(001) Cu1 Ir2 La3 surface (Pnma); r2SCAN; ΔE_N* (r2SCAN): -1.47 eV
Mg4TeSe3 (R-3m); r2SCAN+rVV10; formation enthalpy: -1.32 eV per atom
CaTaO2N (calcium tantalum oxynitride) (Pnma); r2SCAN; shear modulus: 119 GPa; E: 297 GPa
Fe3 Ni2 (I4/mmm); r2SCAN; bulk modulus: 182 GPa [experiment: Fe0.60Ni0.40 (alloy, Fm-3m): bulk modulus 129 GPa (paramagnetic-state modulus)]
Lu7Ni2Te2 (Imm2), (001) surface, no spin; PBEsol; surface energy γ: 1.02 J/m²
(310) Ag8 Al4 Pr1 surface (I4/mmm); r2SCAN; surface energy γ: 1.20 J/m²
(112) Mo1 N2 Y1 surface (Pnma); r2SCAN; work function Φ: 3.84 eV
Mg1 N6 Zr5 (C2/m); PBEsol; atomic volume: 11.6 A^3/atom
(-113) N16 Zr15 surface (P-1); r2SCAN; surface energy γ: 1.54 J/m²
(10-11) N2 Si1 Ti3 surface (P63/mmc); PBEsol; surface energy γ: 2.03 J/m²
Cu2 Hg1 S1 Si1 Te3 (Cm); r2SCAN+rVV10; formation enthalpy: -0.20 eV per atom
(1-10) Cu2 Se1 Te2 surface (P-1); r2SCAN; surface energy γ: 0.14 J/m²
Li3Ba2MgSb4 (P-4m2); r2SCAN+rVV10; mean specific surface energy of the Wulff polyhedron: 0.46 J/m²; Wulff area fraction of the main facet family: 84 %; flatness of the Wulff construction: 1.525; crystal elongation from the Wulff construction: 1; equilibrium morphology sphericity: 0.85; formation energy of a 5 nm nanoparticle: -0.786 eV per atom
B20 cobalt monosilicide (P213); PBEsol; atomic volume: 10.5 A^3/atom
(10-11) Be2 Er3 Ni7 surface (R-3m), no spin; r2SCAN; work function Φ: 3.22 eV
B2 Nb3 (P4/mbm); PBEsol; bulk modulus: 253 GPa
(14-50) Al3 Cu4 surface (R-3); r2SCAN; work function Φ: 4.68 eV
Sc2Rh6P (Fm-3m), interstitial H; r2SCAN; H–host binding energy for a single guest atom: 0.12 eV; excess volume of the cell with one added H atom over the pristine cell: 2.1 Å3; total magnetic moment of the cell with one extra H atom relative to the pristine cell: 0.00 μB
(0001) Ni4 O9 Ta2 surface (P-3c1); r2SCAN; surface energy γ: 1.18 J/m²
B1 Br1 Mg2 N2 (C2/c); r2SCAN+rVV10; atomic volume: 15.3 A^3/atom
C4 Hf2 Ti3 (C2/m); r2SCAN; atomic volume: 12.3 A^3/atom
C16 Si15 Ta1 (Cm); r2SCAN; formation enthalpy: -0.20 eV per atom
Nb5Si3 (pentaniobium trisilicide) (I4/mcm); r2SCAN; energy cost of the most favourable interchange of two atoms of different species: 3.67 eV
(010) Hf3 N4 Sc2 surface (C2/m); RPBE; adsorption energy of intact CO (RPBE): -3.12 eV
(0001) Li1 Lu1 S2 surface (R-3m); r2SCAN+rVV10; electron affinity (semilocal DFT): 2.28 eV; semilocal IP: 4.60 eV
(001) Bi1 N1 Nd2 surface (P4/nmm); r2SCAN+rVV10; work function Φ: 3.82 eV
Ag3 Zr2 (P4/nmm); r2SCAN+rVV10; bulk modulus: 124 GPa
CaMn2F6 (P-31m); r2SCAN; atomic volume: 13.9 A^3/atom
Mg6 O8 V1 (Fm-3m); r2SCAN; shear modulus: 107 GPa; E: 260 GPa
Ca2 O4 Ti1 (I4/mmm); r2SCAN; magnetic moment per atom: 0.00 μB/atom
Cu2BeSiTe4 (I-4); r2SCAN; atomic volume: 25.0 A^3/atom
Mn1 Pt2 Se6 (C2/m); r2SCAN+rVV10; energy of exfoliation: 20.25 meV/Å²